DFT results

Q: What does transition-state theory on HSE06-D3(BJ)//r2SCAN+rVV10 give for the reaction Si-H* + MoCl5 → Si-Cl* + MoHCl4 at a full inhibitor layer of butanethiol (bound by BuSH + NH2* → C4H9S* + NH3; 3.4 per nm²), less one molecule per cell, on silicon (100)-(2×1) surface in which every dimer carries one NH2 group and one hydrogen atom (NH2 always on the same side of the row) (A = 1.18 nm², P = 10 Pa) (remark: not checked against measurements; an electron may have moved between the precursor and the surface; its electronic state is in doubt; with estimated vibrations)?
A: The E_a(from adsorbed state, 400 °C) in the Arrhenius rate law is 0.84 eV, the common logarithm of the forward reaction rate coefficient (per second, from the adsorbed state) at 400 °C is 7.1, the log10(k_rev/s⁻¹) at 400 °C is 8.0 and the log10 of the reaction probability per impingement at T = 400 °C is -2.1.

Q: What does transition-state theory on optB88-vdW//r2SCAN+rVV10 give for the reaction MoCl5 → MoCl4* + Cl* at a full inhibitor layer of (dimethylamino)trimethylsilane (bound by SiMe3(NMe2) → SiC3H9* + C2H6N*; 1.2 per nm²), less one molecule per cell, on (110)-oriented W with a (2×1) superstructure of O in threefold hollows (one O per two surface W atoms) (A = 1.70 nm², P = 10 Pa) (remark: not checked against measurements; from a constrained structure, not a true saddle; other bonds change too; the product can fall back, so it assumes a further step that takes 1 s; with estimated vibrations)?
A: The lg(r_net / s⁻¹) per site, competing pathways excluded, T = 250 °C is 4.1, the lg(r_net / s⁻¹) per site, competing pathways excluded, T = 400 °C is 3.6 and the lg(r_net / s⁻¹) per site, competing pathways excluded, T = 550 °C is 3.0.